Relaxed structures from a DFT study of Sn substituting for Rh at the Σ3 (111)[1-10] symmetric tilt grain boundary in CsCl-type RhAl

They can include metastable forms and reference structures, such as a clean host or a free molecule. Learned potentials proposed many of the starting structures, and made any amorphous part.

A periodic cell (Al64Rh63Sn), relaxed in r2SCAN:
128
Lattice="11.9142 0 0 0 11.9142 0 0 0 11.9142" pbc="T T T"
Rh 2.954 0.001 0.001
Rh 5.956 0.001 0.001
Rh 8.958 0.001 0.001
Sn 11.913 0.001 0
Rh 2.988 2.989 0.001
Rh 5.956 2.981 0.001
Rh 8.924 2.99 0.001
Rh 11.912 2.955 0
Rh -0.001 5.958 0.001
Rh 2.978 5.958 0.001
Rh 5.956 5.958 0.001
Rh 8.934 5.959 0.001
Rh 2.988 8.926 0.001
Rh 5.956 8.935 0.001
Rh 8.924 8.927 0.001
Rh -0.001 8.961 0.002
Al 4.471 1.485 1.486
Al 7.441 1.485 1.485
Al 1.483 4.471 1.485
Al 4.47 4.472 1.491
Al 7.442 4.472 1.491
Al 10.428 4.472 1.486
Al 1.484 7.445 1.486
Al 4.47 7.445 1.491
Al 7.442 7.444 1.491
Al 10.428 7.445 1.486
Al 4.471 10.431 1.486
Al 7.441 10.431 1.486
Al 1.569 1.571 1.571
Al 10.343 1.571 1.571
Al 1.57 10.345 1.571
Al 10.343 10.346 1.571
Rh 2.987 0.001 2.989
Rh 5.956 0.001 2.979
Rh 8.926 0.001 2.989
Rh 11.913 0 2.954
Rh -0.001 2.989 2.989
Rh 3 3.003 3.003
Rh 5.956 2.98 2.981
Rh 8.912 3.003 3.003
Rh -0.001 5.958 2.979
Rh 2.978 5.958 2.98
Rh 5.956 5.958 2.978
Rh 8.934 5.958 2.98
Rh -0.001 8.927 2.99
Rh 3.001 8.914 3.003
Rh 5.956 8.936 2.981
Rh 8.911 8.914 3.003
Al 1.483 1.485 4.474
Al 4.471 1.489 4.473
Al 7.441 1.489 4.473
Al 10.429 1.485 4.474
Al 1.488 4.472 4.473
Al 4.474 4.475 4.476
Al 7.438 4.475 4.476
Al 10.424 4.472 4.473
Al 1.488 7.445 4.473
Al 4.474 7.441 4.476
Al 7.438 7.441 4.476
Al 10.424 7.445 4.473
Al 1.483 10.431 4.474
Al 4.471 10.427 4.473
Al 7.441 10.427 4.473
Al 10.429 10.431 4.474
Rh -0.001 0.001 5.958
Rh 2.978 0.001 5.958
Rh 5.956 0.001 5.958
Rh 8.934 0.001 5.958
Rh -0.001 2.981 5.958
Rh 2.979 2.98 5.958
Rh 5.956 2.979 5.958
Rh 8.933 2.98 5.958
Rh -0.001 5.958 5.958
Rh 2.976 5.958 5.958
Rh 5.956 5.958 5.958
Rh 8.936 5.958 5.958
Rh -0.001 8.936 5.958
Rh 2.979 8.936 5.958
Rh 5.956 8.937 5.958
Rh 8.933 8.936 5.958
Al 1.483 1.485 7.442
Al 4.471 1.489 7.443
Al 7.441 1.489 7.443
Al 10.429 1.485 7.442
Al 1.488 4.472 7.443
Al 4.474 4.475 7.44
Al 7.438 4.475 7.44
Al 10.424 4.472 7.443
Al 1.488 7.445 7.443
Al 4.474 7.441 7.44
Al 7.438 7.441 7.44
Al 10.424 7.444 7.443
Al 1.483 10.431 7.442
Al 4.471 10.427 7.443
Al 7.441 10.427 7.443
Al 10.429 10.431 7.442
Rh 2.986 0.001 8.927
Rh 5.956 0.001 8.937
Rh 8.925 0.001 8.927
Rh -0.001 2.99 8.926
Rh 3.001 3.003 8.913
Rh 5.956 2.98 8.935
Rh 8.911 3.002 8.913
Rh 2.978 5.958 8.936
Rh 5.956 5.958 8.938
Rh 8.934 5.958 8.936
Rh 11.913 5.958 8.937
Rh 3.001 8.914 8.913
Rh 5.956 8.936 8.935
Rh 8.912 8.914 8.913
Rh 11.913 8.927 8.927
Rh -0.001 0.002 8.962
Al 1.569 1.571 10.345
Al 10.342 1.571 10.345
Al 1.57 10.345 10.345
Al 10.343 10.345 10.345
Al 4.471 1.485 10.43
Al 7.441 1.485 10.43
Al 1.484 4.472 10.43
Al 4.47 4.472 10.425
Al 7.442 4.472 10.425
Al 10.428 4.472 10.43
Al 1.484 7.445 10.43
Al 4.47 7.444 10.425
Al 7.441 7.445 10.425
Al 10.429 7.445 10.431
Al 4.471 10.431 10.431
Al 7.441 10.431 10.43

A periodic cell (Al56Rh55Sn), relaxed in r2SCAN with the first 20 atoms held:
112
Lattice="8.4246 0 0 4.2123 7.2959 0 0 0 24.8671" pbc="T T T"
Rh 2.106 1.216 0
Rh 6.318 1.216 0
Rh 4.212 4.864 0
Rh 8.425 4.864 0
Al 0 0 1.223
Al 4.212 0 1.223
Al 2.106 3.648 1.223
Al 6.318 3.648 1.223
Rh 4.212 2.432 1.934
Rh 8.425 2.432 1.934
Rh 6.318 6.08 1.934
Rh 10.531 6.08 1.934
Rh 4.212 2.432 22.933
Rh 8.425 2.432 22.933
Rh 6.318 6.08 22.933
Rh 10.531 6.08 22.933
Al 0 0 23.644
Al 4.212 0 23.644
Al 2.106 3.648 23.644
Al 6.318 3.648 23.644
Al 2.106 1.216 2.709
Al 6.318 1.218 2.702
Al 4.214 4.862 2.703
Al 8.422 4.862 2.702
Rh 0.002 0 3.665
Rh 4.211 0 3.665
Rh 2.106 3.645 3.665
Rh 6.318 3.647 3.663
Al 10.531 6.078 4.449
Al 4.212 2.43 4.472
Al 8.425 2.43 4.472
Al 6.319 6.079 4.472
Rh 2.106 1.214 5.348
Rh 6.319 1.226 5.33
Rh 4.223 4.856 5.33
Rh 8.414 4.856 5.33
Al 2.106 3.644 6.191
Al 6.319 3.645 6.206
Al 4.213 7.293 6.192
Al 8.424 7.293 6.191
Rh 10.531 6.076 6.979
Rh 4.206 2.424 7.056
Rh 8.432 2.424 7.056
Rh 6.319 6.085 7.056
Al 6.319 1.218 7.91
Al 4.218 4.857 7.91
Al 8.419 4.857 7.91
Al 2.106 1.211 8.009
Rh 6.319 3.644 8.731
Rh 10.531 3.657 8.704
Rh 8.438 7.284 8.705
Rh 12.624 7.284 8.706
Al 10.531 6.074 9.563
Al 4.147 2.388 9.708
Al 8.491 2.388 9.709
Al 6.319 6.15 9.709
Rh 6.319 1.239 10.442
Rh 4.237 4.844 10.443
Rh 8.401 4.844 10.444
Al 6.318 3.642 11.204
Al 10.532 3.848 11.154
Al 8.604 7.188 11.153
Al 12.456 7.186 11.155
Sn 2.106 1.209 11.741
Rh 4.312 2.481 12.534
Rh 8.326 2.482 12.536
Rh 6.319 5.958 12.534
Rh 10.53 6.073 12.489
Al 6.318 3.641 13.697
Al 10.53 3.66 13.662
Al 8.442 7.278 13.662
Al 12.62 7.278 13.663
Rh 2.106 1.209 14.428
Rh 6.318 1.205 14.411
Rh 4.208 4.859 14.413
Rh 8.429 4.859 14.414
Al 4.219 2.43 15.198
Al 8.418 2.429 15.198
Al 6.318 6.066 15.198
Al 10.531 6.073 15.195
Rh 2.106 3.638 16.139
Rh 4.216 7.292 16.138
Rh 8.421 7.292 16.138
Rh 6.318 3.642 16.152
Al 6.318 1.207 16.945
Al 4.209 4.86 16.946
Al 8.428 4.86 16.946
Al 2.106 1.211 16.976
Rh 4.214 2.428 17.821
Rh 8.422 2.429 17.821
Rh 6.318 6.074 17.822
Rh 10.531 6.076 17.822
Al 2.106 3.646 18.671
Al 6.318 3.645 18.679
Al 4.211 7.292 18.671
Al 8.425 7.292 18.671
Rh 2.106 1.214 19.533
Rh 6.318 1.214 19.528
Rh 4.212 4.862 19.528
Rh 8.425 4.862 19.528
Al 4.213 2.43 20.404
Al 8.424 2.431 20.404
Al 6.319 6.078 20.404
Al 10.531 6.078 20.403
Rh 2.106 3.647 21.2
Rh 6.318 3.647 21.201
Rh 4.212 7.295 21.2
Rh 8.425 7.294 21.2
Al 2.106 1.216 22.17
Al 6.318 1.216 22.167
Al 4.212 4.863 22.167
Al 8.425 4.863 22.167

A periodic cell (Al56Rh55Sn), relaxed in r2SCAN with the first 20 atoms held:
112
Lattice="8.4246 0 0 4.2123 7.2959 0 0 0 24.8671" pbc="T T T"
Rh 2.106 1.216 0
Rh 6.318 1.216 0
Rh 4.212 4.864 0
Rh 8.425 4.864 0
Al 0 0 1.223
Al 4.212 0 1.223
Al 2.106 3.648 1.223
Al 6.318 3.648 1.223
Rh 4.212 2.432 1.934
Rh 8.425 2.432 1.934
Rh 6.318 6.08 1.934
Rh 10.531 6.08 1.934
Rh 4.212 2.432 22.933
Rh 8.425 2.432 22.933
Rh 6.318 6.08 22.933
Rh 10.531 6.08 22.933
Al 0 0 23.644
Al 4.212 0 23.644
Al 2.106 3.648 23.644
Al 6.318 3.648 23.644
Al 2.106 1.215 2.7
Al 6.319 1.215 2.7
Al 4.212 4.864 2.7
Al 8.424 4.863 2.695
Rh 2.106 3.646 3.666
Rh 6.318 3.647 3.666
Rh 4.212 7.295 3.668
Rh 8.425 7.294 3.666
Al 4.212 2.43 4.451
Al 8.425 2.428 4.464
Al 6.317 6.079 4.464
Al 10.533 6.079 4.464
Rh 2.105 1.214 5.342
Rh 6.319 1.214 5.342
Rh 4.212 4.862 5.341
Rh 8.424 4.861 5.328
Al 6.321 3.646 6.191
Al 10.528 3.646 6.191
Al 4.212 7.292 6.197
Al 8.424 7.29 6.191
Rh 4.212 2.429 7.019
Rh 8.425 2.43 7.053
Rh 6.32 6.076 7.052
Rh 10.529 6.076 7.052
Al 2.102 1.209 7.93
Al 6.323 1.209 7.93
Al 4.212 4.865 7.93
Al 8.424 4.86 7.879
Rh 4.212 0.004 8.728
Rh 2.113 3.64 8.729
Rh 6.312 3.64 8.728
Rh 4.212 7.29 8.732
Al 4.212 2.427 9.542
Al 8.424 2.388 9.682
Al 6.284 6.095 9.682
Al 10.565 6.095 9.682
Rh 8.424 4.86 10.364
Rh 2.149 1.236 10.501
Rh 6.275 1.236 10.501
Rh 4.212 4.808 10.504
Al 6.451 3.719 11.171
Al 10.397 3.719 11.171
Al 8.424 7.141 11.17
Al 4.212 7.293 11.196
Sn 4.212 2.432 12.434
Rh 8.424 2.464 12.434
Rh 6.35 6.06 12.435
Rh 10.498 6.06 12.433
Al 6.452 3.719 13.696
Al 10.398 3.719 13.696
Al 8.425 7.141 13.697
Al 4.213 7.293 13.671
Rh 2.149 1.236 14.366
Rh 6.276 1.236 14.366
Rh 4.212 4.809 14.363
Rh 8.425 4.86 14.503
Al 8.425 2.388 15.185
Al 6.284 6.095 15.185
Al 10.565 6.095 15.185
Al 4.212 2.427 15.325
Rh 4.212 0.004 16.139
Rh 2.113 3.64 16.139
Rh 6.312 3.64 16.139
Rh 4.212 7.29 16.135
Al 2.102 1.209 16.937
Al 6.323 1.209 16.937
Al 4.212 4.865 16.937
Al 8.425 4.86 16.988
Rh 4.212 2.429 17.848
Rh 8.425 2.43 17.814
Rh 6.32 6.076 17.815
Rh 10.529 6.076 17.815
Al 6.321 3.647 18.676
Al 10.528 3.647 18.676
Al 4.212 7.292 18.67
Al 8.425 7.29 18.676
Rh 2.105 1.214 19.526
Rh 6.319 1.214 19.525
Rh 4.212 4.863 19.526
Rh 8.425 4.861 19.539
Al 4.212 2.43 20.416
Al 8.424 2.428 20.403
Al 6.316 6.079 20.403
Al 10.533 6.079 20.403
Rh 2.106 3.647 21.201
Rh 6.318 3.646 21.201
Rh 4.212 7.295 21.199
Rh 8.424 7.295 21.201
Al 2.106 1.215 22.167
Al 6.319 1.215 22.167
Al 4.212 4.864 22.167
Al 8.425 4.863 22.172

A slab (Al56Rh55Sn), relaxed in r2SCAN with the first 20 atoms held:
112
Lattice="8.4246 0 0 4.2123 7.2959 0 0 0 36.31" pbc="T T F"
Rh 4.208 2.438 16.63
Rh 8.42 2.438 16.63
Rh 6.314 6.086 16.63
Rh 10.526 6.086 16.63
Al 4.208 0.006 17.323
Al 8.421 0.006 17.323
Al 6.314 3.654 17.323
Al 10.527 3.654 17.323
Rh 2.102 1.222 18.542
Rh 6.314 1.222 18.542
Rh 4.208 4.87 18.542
Rh 8.42 4.87 18.542
Al 4.208 0.006 19.759
Al 8.421 0.006 19.759
Al 6.314 3.654 19.759
Al 10.527 3.654 19.759
Rh 4.208 2.438 20.448
Rh 8.42 2.438 20.448
Rh 6.314 6.086 20.448
Rh 10.526 6.086 20.448
Sn 4.206 2.433 5.901
Rh 8.419 2.42 6.496
Rh 6.306 6.082 6.495
Rh 10.532 6.082 6.495
Al 12.631 7.292 7.097
Al 6.419 3.707 7.193
Al 10.418 3.707 7.193
Al 8.419 7.171 7.192
Rh 2.167 1.253 8.034
Rh 6.245 1.253 8.035
Rh 4.206 4.783 8.033
Rh 8.418 4.863 8.129
Al 4.207 2.43 8.908
Al 8.419 2.413 8.883
Al 6.296 6.087 8.882
Al 10.541 6.087 8.882
Rh 4.207 0.007 9.797
Rh 8.419 0 9.761
Rh 2.106 3.644 9.797
Rh 6.307 3.644 9.797
Al 2.103 1.218 10.582
Al 6.31 1.218 10.582
Al 4.207 4.861 10.58
Al 8.419 4.864 10.61
Rh 4.207 2.434 11.504
Rh 8.419 2.429 11.488
Rh 6.309 6.084 11.487
Rh 10.53 6.084 11.487
Al 4.207 0.003 12.323
Al 8.419 0.002 12.314
Al 6.312 3.649 12.323
Al 10.526 3.649 12.323
Rh 2.099 1.218 13.193
Rh 6.315 1.218 13.193
Rh 4.207 4.869 13.192
Rh 8.419 4.868 13.197
Al 4.207 2.435 14.076
Al 8.419 2.433 14.073
Al 6.312 6.084 14.073
Al 10.527 6.084 14.073
Rh 4.207 0.004 14.874
Rh 8.42 0.004 14.873
Rh 6.314 3.652 14.874
Rh 10.525 3.652 14.874
Al 2.101 1.221 15.834
Al 6.314 1.221 15.834
Al 4.208 4.87 15.833
Al 8.42 4.869 15.838
Al 2.102 1.222 21.248
Al 6.314 1.222 21.248
Al 4.208 4.87 21.248
Al 8.42 4.87 21.248
Rh 4.208 0.005 22.203
Rh 8.42 0.005 22.203
Rh 6.314 3.653 22.203
Rh 10.526 3.653 22.203
Al 4.208 2.437 23.015
Al 8.42 2.437 23.014
Al 6.314 6.085 23.014
Al 10.526 6.085 23.014
Rh 2.102 1.221 23.879
Rh 6.314 1.221 23.879
Rh 4.208 4.869 23.879
Rh 8.42 4.869 23.879
Al 4.208 0.005 24.755
Al 8.42 0.004 24.755
Al 6.314 3.652 24.755
Al 10.526 3.652 24.755
Rh 4.208 2.436 25.589
Rh 8.42 2.437 25.589
Rh 6.314 6.084 25.589
Rh 10.526 6.084 25.589
Al 2.102 1.22 26.477
Al 6.314 1.22 26.477
Al 4.208 4.868 26.477
Al 8.42 4.869 26.477
Rh 4.208 0.005 27.261
Rh 8.42 0.005 27.261
Rh 6.314 3.653 27.261
Rh 10.526 3.653 27.261
Al 4.208 2.437 28.319
Al 8.42 2.437 28.319
Al 6.314 6.085 28.319
Al 10.526 6.085 28.319
Rh 2.102 1.222 28.963
Rh 6.314 1.222 28.963
Rh 4.208 4.869 28.963
Rh 8.42 4.869 28.963
Al 4.208 0.004 29.821
Al 8.42 0.004 29.821
Al 6.314 3.652 29.821
Al 10.526 3.652 29.821

A slab (Al56Rh55Sn), relaxed in r2SCAN with the first 20 atoms held:
112
Lattice="8.4246 0 0 4.2123 7.2959 0 0 0 36.31" pbc="T T F"
Rh 4.208 2.438 16.63
Rh 8.42 2.438 16.63
Rh 6.314 6.086 16.63
Rh 10.526 6.086 16.63
Al 4.208 0.006 17.323
Al 8.421 0.006 17.323
Al 6.314 3.654 17.323
Al 10.527 3.654 17.323
Rh 2.102 1.222 18.542
Rh 6.314 1.222 18.542
Rh 4.208 4.87 18.542
Rh 8.42 4.87 18.542
Al 4.208 0.006 19.759
Al 8.421 0.006 19.759
Al 6.314 3.654 19.759
Al 10.527 3.654 19.759
Rh 4.208 2.438 20.448
Rh 8.42 2.438 20.448
Rh 6.314 6.086 20.448
Rh 10.526 6.086 20.448
Sn 4.206 4.866 5.53
Rh 4.207 2.421 6.469
Rh 8.418 2.429 6.498
Rh 6.324 6.08 6.471
Rh 10.513 6.08 6.471
Al 4.206 -0.001 7.198
Al 8.419 0.026 7.173
Al 6.338 3.631 7.18
Al 10.499 3.631 7.178
Rh 2.125 1.199 8.083
Rh 6.287 1.199 8.083
Rh 8.419 4.892 8.087
Al 8.419 2.43 8.896
Al 4.207 2.515 8.877
Al 6.239 6.037 8.877
Al 10.6 6.036 8.877
Rh 4.207 0.001 9.803
Rh 8.419 0.012 9.806
Rh 6.323 3.641 9.806
Rh 10.515 3.64 9.806
Al 4.207 4.864 10.528
Al 2.105 1.213 10.595
Al 6.309 1.213 10.595
Al 8.419 4.869 10.596
Rh 4.207 2.444 11.487
Rh 8.419 2.433 11.536
Rh 6.304 6.075 11.486
Rh 10.534 6.075 11.486
Al 4.207 0.001 12.314
Al 8.419 0.003 12.324
Al 6.314 3.648 12.325
Al 10.525 3.648 12.325
Rh 2.11 1.213 13.203
Rh 6.304 1.213 13.203
Rh 4.207 4.867 13.194
Rh 8.419 4.877 13.202
Al 4.207 2.437 14.069
Al 8.42 2.435 14.079
Al 6.312 6.082 14.069
Al 10.527 6.082 14.069
Rh 4.207 0.004 14.879
Rh 8.42 0.004 14.877
Rh 6.314 3.651 14.877
Rh 10.525 3.651 14.877
Al 2.102 1.221 15.835
Al 6.313 1.221 15.835
Al 4.208 4.869 15.829
Al 8.42 4.87 15.835
Al 2.102 1.222 21.248
Al 6.314 1.222 21.248
Al 4.208 4.87 21.248
Al 8.42 4.87 21.248
Rh 4.208 0.005 22.203
Rh 8.42 0.005 22.203
Rh 6.314 3.653 22.203
Rh 10.526 3.653 22.203
Al 4.208 2.437 23.014
Al 8.42 2.437 23.014
Al 6.314 6.085 23.014
Al 10.526 6.085 23.014
Rh 2.102 1.221 23.879
Rh 6.314 1.221 23.879
Rh 4.208 4.869 23.879
Rh 8.42 4.869 23.879
Al 4.207 0.005 24.755
Al 8.42 0.005 24.755
Al 6.314 3.653 24.755
Al 10.526 3.653 24.755
Rh 4.207 2.437 25.589
Rh 8.42 2.437 25.589
Rh 6.314 6.085 25.589
Rh 10.526 6.085 25.589
Al 2.101 1.221 26.478
Al 6.313 1.221 26.478
Al 4.207 4.869 26.478
Al 8.42 4.869 26.478
Rh 4.207 0.006 27.262
Rh 8.42 0.006 27.262
Rh 6.314 3.654 27.262
Rh 10.526 3.654 27.262
Al 4.207 2.438 28.318
Al 8.42 2.438 28.318
Al 6.314 6.086 28.318
Al 10.526 6.086 28.318
Rh 2.101 1.222 28.964
Rh 6.314 1.222 28.964
Rh 4.207 4.87 28.963
Rh 8.42 4.87 28.964
Al 4.207 0.005 29.822
Al 8.42 0.005 29.822
Al 6.314 3.653 29.822
Al 10.526 3.653 29.822

A slab (Al56Rh55Sn), relaxed in r2SCAN with the first 20 atoms held:
112
Lattice="8.4246 0 0 4.2123 7.2959 0 0 0 36.31" pbc="T T F"
Rh 4.208 2.438 16.63
Rh 8.42 2.438 16.63
Rh 6.314 6.086 16.63
Rh 10.526 6.086 16.63
Al 4.208 0.006 17.323
Al 8.421 0.006 17.323
Al 6.314 3.654 17.323
Al 10.527 3.654 17.323
Rh 2.102 1.222 18.542
Rh 6.314 1.222 18.542
Rh 4.208 4.87 18.542
Rh 8.42 4.87 18.542
Al 4.208 0.006 19.759
Al 8.421 0.006 19.759
Al 6.314 3.654 19.759
Al 10.527 3.654 19.759
Rh 4.208 2.438 20.448
Rh 8.42 2.438 20.448
Rh 6.314 6.086 20.448
Rh 10.526 6.086 20.448
Sn 2.101 1.22 5.297
Rh 4.175 2.416 6.475
Rh 8.452 2.416 6.475
Rh 6.313 6.122 6.475
Rh 10.526 6.082 6.491
Al 6.314 3.652 7.096
Al 10.526 3.7 7.138
Al 8.462 7.275 7.138
Al 12.59 7.275 7.138
Rh 2.101 1.219 8.111
Rh 6.314 1.25 8.078
Rh 4.234 4.852 8.077
Rh 8.392 4.852 8.077
Al 4.21 2.437 8.9
Al 8.417 2.437 8.9
Al 6.313 6.08 8.901
Al 10.526 6.084 8.876
Rh 4.202 0.007 9.792
Rh 8.425 0.007 9.792
Rh 10.526 3.646 9.791
Rh 6.313 3.652 9.804
Al 2.101 1.22 10.629
Al 6.314 1.221 10.587
Al 4.208 4.867 10.587
Al 8.419 4.867 10.587
Rh 4.208 2.438 11.501
Rh 8.419 2.438 11.501
Rh 6.314 6.084 11.501
Rh 10.526 6.084 11.487
Al 4.209 0.003 12.321
Al 8.418 0.003 12.321
Al 6.314 3.652 12.321
Al 10.526 3.654 12.321
Rh 2.101 1.222 13.206
Rh 6.314 1.219 13.197
Rh 4.206 4.87 13.197
Rh 8.422 4.87 13.197
Al 4.208 2.437 14.076
Al 8.42 2.437 14.076
Al 6.314 6.085 14.076
Al 10.526 6.085 14.074
Rh 4.208 0.005 14.877
Rh 8.42 0.005 14.878
Rh 6.314 3.653 14.876
Rh 10.526 3.654 14.877
Al 2.102 1.222 15.838
Al 6.314 1.221 15.834
Al 4.207 4.87 15.834
Al 8.421 4.87 15.834
Al 2.102 1.222 21.246
Al 6.314 1.224 21.238
Al 4.21 4.869 21.238
Al 8.418 4.869 21.238
Rh 4.206 0.006 22.21
Rh 8.422 0.006 22.21
Rh 6.314 3.652 22.205
Rh 10.526 3.651 22.21
Al 4.206 2.435 23.008
Al 8.422 2.435 23.008
Al 6.314 6.086 23.008
Al 10.526 6.085 22.97
Rh 2.102 1.221 23.898
Rh 6.314 1.228 23.884
Rh 4.215 4.863 23.883
Rh 8.412 4.863 23.883
Al 0.005 0.008 24.762
Al 4.198 0.008 24.762
Al 10.526 3.642 24.762
Al 6.314 3.651 24.751
Rh 10.526 6.084 25.52
Rh 4.197 2.428 25.611
Rh 8.431 2.428 25.611
Rh 6.314 6.095 25.61
Al 6.314 1.226 26.46
Al 4.213 4.862 26.459
Al 8.414 4.862 26.459
Al 2.102 1.219 26.562
Rh 0.017 0.014 27.32
Rh 4.186 0.014 27.32
Rh 2.102 3.626 27.318
Rh 6.314 3.65 27.272
Al 10.526 6.08 27.968
Al 4.178 2.417 28.257
Al 8.45 2.417 28.257
Al 6.314 6.113 28.253
Rh 6.314 1.247 28.991
Rh 4.232 4.852 28.991
Rh 8.395 4.852 28.991
Al 6.314 3.646 29.798
Al 10.526 4.177 29.874
Al 8.88 7.033 29.873
Al 12.173 7.033 29.873
